{"formula": "a C dangling bond (backed by three Si) near the interface of SiO2 on the polar faces of 4H-SiC", "case": "0.8 Å into the 4H-SiC from interface 2, the C face, (000-1), of 4H-SiC against SiO2, total charge 0, reaction: C-H → bare C + H on a nearby anion", "xc": "r2SCAN + transition-state theory with a kT/h prefactor", "remark": "one path at one site in one model; the same calculation in HSE06 missed its lab check", "lg(k_f/s⁻¹), ZPE-corrected, at 125 °C": -20.1, "lg(k_f/s⁻¹), ZPE-corrected, at 400 °C": -6.4}
{"formula": "melt-quenched amorphous InGaZnO4 (quench rate 3 K/ps)", "case": "O atom (neighbours Ga at 1.80 Å (which has 4 O), Zn at 1.96 Å (4 O), Zn at 1.99 Å (5 O); 3.98 Å from the defect) at an O vacancy holding one H (charge -1; as H on metal; the missing O was bonded to 2 In and 2 Zn; nearest metals In at 1.7 Å, Zn at 1.9 Å, In at 2.1 Å, Zn at 2.4 Å and Ga at 3.4 Å)", "xc": "r2SCAN ΔSCF", "remark": "not checked against measurements; a learned potential made the glass; it may ionize in a larger cell; metals trap two of the electrons, and in HSE06 such forms are almost never as stable as charge +1; without the cell's charged background, about 0.2 eV higher per unit of positive charge", "core-electron binding energy shift ΔCEBE of O 1s from the O mean in the defect-free film [eV]": -0.77}
{"formula": "adsorbate-free Cu(111)", "case": "surface Cu atom (bonded to 9 Cu, and to O of the adsorbate; 0.1 Å above the adsorbate-free surface's top heavy atom; one of 3 alike) beside intact adsorbed HO2, coverage 1.14 per nm²", "xc": "PBEsol ΔSCF on r2SCAN+rVV10 geometries", "remark": "at best metastable, as a reacted form is lower", "E_B(Cu 2p3/2) (E_F = 0, calibrated to one experimental line) [eV]": 932.45, "copper 2p3/2 core-electron binding energy shift (ΔCEBE) from the same level in the substrate [eV]": -0.37}
{"formula": "bare tetragonal W2N(001), of the β-Mo2N type", "case": "ordered monolayer of the carboxylic acid C19H38O2 (R-COOH → RCOO* + ½ H2, R = octadecyl), 5.46 molecules per nm², 1 per cell", "xc": "r2SCAN+rVV10 on rev-vdW-DF2 geometries", "remark": "this kind of calculation missed its lab check; such changes were mostly too negative", "work function difference (coated minus uncoated) [eV]": -1.51}
{"formula": "ligand-exchange pathway from IrHF5 + AlH3 to IrH2F4 + AlH2F in the gas phase", "xc": "PBE0-D3(BJ)//ωB97X-D3(BJ)", "remark": "not checked against measurements; strong spin-orbit coupling is left out", "transition-state enthalpy at 298 K relative to the separated reactants, quartet path, step 1 of 2 [kJ/mol]": -271.7}
{"formula": "gas-phase dissociation Y(NH2)(OiPr)2 → Y(OiPr)2 + NH2", "xc": "ωB97M-V//ωB97X-D3(BJ)", "remark": "not checked against measurements", "ΔE_diss(0 K) [eV]": 4.10}
{"formula": "rutile SnO2", "sg": "P42/mnm", "case": "Ca on Sn's site, charge +1, spin 3/2, about Cs symmetry, nucleus: O with 3 Sn at 2.04 to 2.12 Å, 2.8 Å from the atom with the most spin, mean of 2 alike", "xc": "r2SCAN on HSE06 geometries", "remark": "the ground state is unsure", "nuclear quadrupole coupling constant of ¹⁷O [MHz]": 5.70, "Voronoi atomic spin population ρ [electrons]": 0.073}
{"formula": "reaction of adsorbed Al(CH3CH(CH2)CH3)2 with adsorbed CuCl to Al(CH3CH(CH2)CH3)2Cl* + Cu* on η2 phase CuAl(001), Al/Cu-terminated, axes b < c < a", "xc": "rev-vdW-DF2", "remark": "this method puts whole depositions too far uphill", "ΔE_rxn (species adsorbed separately) [eV]": 0.01}
{"formula": "an extra Y atom in organosilicate glass (SiCOH) with one methyl group to each Si", "case": "charge 0, mean over cells' lowest sites", "xc": "r2SCAN+rVV10 on r2SCAN geometries", "remark": "not checked against measurements; the glass is a bond-switching model", "dissolution energy relative to bulk Y [eV]": 0.74, "solution energy relative to a free yttrium atom [eV]": -3.59}
{"formula": "ZnTe", "sg": "F-43m", "case": "Cl on Te's site at the Te core of the 30° Shockley partial, Burgers vector 1/6⟨112⟩, line along ⟨110⟩, glide plane (111), lowest core structure found, one defect per 17.3 Å of line", "xc": "HSE06 on r2SCAN geometries", "remark": "not checked against measurements", "equilibrium charge state q at the dislocation core for E_F = E_VBM + E_g/2 [e]": 1, "stable q (bulk site, E_F − E_V = E_g/2) [e]": 1, "Fermi level above the bulk VBM at which the defect in the bulk changes between charge states +1 and -1 [eV]": 1.79}
{"formula": "reaction Cu(hfac)2(g) + 7/3 Al(C2H5)3(g) → CuAl2(s) + 1/3 Al(C2H5)2(hfac)(g) + CF2CCHCCF(g) + 19/3 C2H4(g) + 10/3 CO(g) + 7 HF(g)", "case": "hfac: hexafluoroacetylacetonate", "xc": "RPBE//rev-vdW-DF2", "remark": "this method missed its lab check, putting depositions too far uphill", "ΔE_elec of reaction [eV]": 6.30, "reaction free energy ΔG(T = 200 °C, p_i = 1 bar for each gas) [eV]": -5.22, "reaction free energy ΔG(T = 300 °C, p_i = 1 bar for each gas) [eV]": -7.42, "reaction free energy ΔG(T = 400 °C, p_i = 1 bar for each gas) [eV]": -9.60}
{"formula": "amorphous Al2O3 film on amorphous SiO2", "case": "Si atom (bonded to 3 O at 1.63 to 1.65 Å and 1 Si at 2.50 Å; 1.2 Å from the defect's centre; 3.8 Å into the amorphous SiO2 from the interface) at an O vacancy (charge 0; 2.9 Å into the amorphous SiO2 from the interface) in a stack", "xc": "HSE", "remark": "one small model of the interface", "IAO-derived net atomic charge q(Si) in the ground state [e]": 1.41}
{"formula": "bare C54-TiSi2(001)", "case": "Si atom (bonded to 2 Si and 2 Ti of the surface) of reacted SiCl2 (split into Si (on Si and Ti) and 2 × Cl (on Ti)), coverage 0.64 per nm²", "xc": "r2SCAN+rVV10", "remark": "the thin slab distorts; the surface is metastable, as it has a lower form; other products may be lower", "adsorbate–surface Si–Si bond length [Å]": 2.30, "distance from Si to the nearest surface Ti atom [Å]": 2.83, "longest adsorbate–surface Si–Ti bond [Å]": 2.87, "Δz above the uppermost heavy atom of the adsorbate-free surface [Å]": 1.7}
{"formula": "CH3CH2I* dissociation into C2H5* + I* on the Ru(0001) surface at an acac coverage of 2.5 nm⁻²", "case": "1.59 nm² cell, acac: acetylacetonate", "xc": "RPBE//rev-vdW-DF2", "remark": "the reactant is unbound in this method, so this means little", "E_a from the adsorbed reactant [eV]": 0.58}
{"formula": "β-Si3N4 (0001) surface without adsorbates", "case": "F atom (bonded to Si of the surface; one of 3 alike) of reacted octafluorocyclobutane (split into C4F5 (on N and Si) and 3 × F (on Si)), coverage 0.67 per nm²", "xc": "PBEsol ΔSCF on r2SCAN+rVV10 geometries", "remark": "its lab check passed, but had no case like this; the surface is metastable, as it has a lower form; other products may be lower", "F 1s core-level binding energy (CLBE, from the surface's pre-adsorption vacuum level, aligned to one measured peak) [eV]": 691.18}
{"formula": "aqueous conversion of [Ni(NH2OH)(OH)(H2O)4]⁺ (octahedral, triplet, ligand bound by 1 amine N, protonated at O on N) to [Ni(NH2O)(H2O)4]⁺ (octahedral, triplet, ligand bound by 1 O on N and 1 amine N)", "case": "balanced by liquid water; ligand, in any protonation state: hydroxylamine", "xc": "ωB97M-V/SMD//B3LYP-D4 with no outer waters", "remark": "not checked against measurements", "Gibbs energy change under standard-state conditions at 25 °C [kJ/mol]": 28.7}
{"formula": "theta-Al2O3", "case": "H_{i}–Ga_{Al} pair, charge 0, spin 1/2, on the Al site with 4 O at a mean 1.77 Å, about C1 symmetry, nucleus: O with 2 Al at 1.75 to 1.82 Å and 1 Ga at 1.83 Å, 2.52 Å from the atom with the most spin", "xc": "HSE", "remark": "this charge is never the stable one", "smallest-magnitude principal value of the ¹⁷O hyperfine tensor [MHz]": -32.2, "intermediate-magnitude principal value of the ¹⁷O hyperfine tensor [MHz]": -32.3, "oxygen-17 hyperfine interaction tensor eigenvalue farthest from zero [MHz]": -56.5, "core contribution to the ¹⁷O Fermi contact term [MHz]": 5.85}
{"formula": "m-ZrO2", "case": "Y_{Zr}–C_{O} pair, charge +2, spin 1/2, on the O site with 3 Zr at a mean 2.09 Å, about C1 symmetry, nucleus: C with 2 O at 1.37 to 1.40 Å, 2 Zr at 2.31 to 2.54 Å and 1 Y at 2.67 Å, part of the defect and with the most spin", "xc": "r2SCAN on HSE06 geometries", "remark": "in a test radical the isotropic part was over 25% off the all-electron value", "isotropic ¹³C hyperfine coupling constant [MHz]": 124, "b(¹³C) (where A∥ = a + 2b) [MHz]": 57.7}
{"formula": "RuAl", "sg": "Pm-3m", "case": "N-O pair (interstitial N and interstitial O), CsCl type structure, 108-site supercell, 3.69 Å apart, sharing no host neighbours, N beside 2 Al and 4 Ru, O beside 2 Al and 2 Ru", "xc": "r²SCAN", "remark": "not checked against measurements; the interaction reaches far, so further shells and periodic images may matter", "binding energy (positive for attraction) [eV]": -0.177}
{"formula": "the aqueous cleavage of the Si-O bond of Si(C6H5)(OH)2-OSiH3 (a cluster model of a low-k film or a silane's monolayer) by HF with H3O⁺", "case": "3 further explicit waters, etchant at 1 mol/L, its parts already together, associative path", "xc": "ωB97M-V/SMD//B3LYP-D4", "remark": "this method missed its lab check; the change with temperature is unreliable", "ΔG‡(80 °C, largest rise from reactants or any earlier minimum) [kJ/mol]": 64.1, "decadic logarithm of the Eyring–Polanyi rate per bond in s⁻¹ at 80 °C with the pre-formed etchant complex at 1 mol dm⁻³": 3.4}
{"formula": "InSb (F-43m) with Cd on 3.12% of the In sites (4.5×10²⁰ cm⁻³)", "case": "periodic array of neutral dopants, at the undoped r2SCAN+rVV10 lattice, no spin-orbit coupling", "xc": "LAK on r2SCAN geometries", "remark": "not checked against measurements", "E_F depth below E_V (undoped host in the RBA, same hole density p) [eV]": 0.198, "DOS at the Fermi level in the rigid-band approximation (undoped host, same hole density) [per eV per cm³]": 3.6e+21}
{"formula": "Ti5Si3", "sg": "P63/mcm", "case": "interstitial Be", "xc": "RPBE on r2SCAN geometries", "remark": "not checked against measurements", "dissolution energy of Be, referenced to bulk Be [eV]": 0.75}
{"formula": "IrH(PF3)4* → IrH(PF3)3* + PF3* on Ir(111) precovered with 5.0 O atoms/nm²", "case": "1.61 nm² cell", "xc": "r2SCAN+rVV10//rev-vdW-DF2", "remark": "the same calculation in rev-vdW-DF2 missed its lab check on clean surfaces' barriers; the saddle is mainly another motion than the bond's breaking", "E_a from the adsorbed reactant [eV]": 0.53}
{"formula": "gaseous SiH3(NiPr2)", "case": "name: (diisopropylamino)silane (DIPAS)", "xc": "binary-encounter-Bethe (BEB) theory on G0W0 levels//ωB97X-D3(BJ)", "remark": "not checked against measurements", "electron energy at the peak of the ionisation cross section [eV]": 71}